DFT results

When TaAu in P4/mmm is calculated with r²SCAN, the incompressibility is 213 GPa.